r²SCAN+U ΔSCF, scaled to measurement gives fluorite-type BaBr2 (#225) an estimated position of the lowest-energy 4f–5d absorption of divalent europium of 3.21 eV.
r²SCAN+U ΔSCF, scaled to measurement gives SrBrCl (#62) an estimated position of the lowest-energy 4f–5d absorption of divalent europium of 3.44 eV.
r²SCAN+U ΔSCF, scaled to measurement predicts that beta-SrBr2 (#225) has an estimated position of the lowest-energy 4f–5d absorption of divalent europium of 3.11 eV.
r²SCAN+U ΔSCF, scaled to measurement gives BaCaSiS4 (#62) an estimated position of the lowest-energy 4f–5d absorption of divalent europium of 2.79 eV.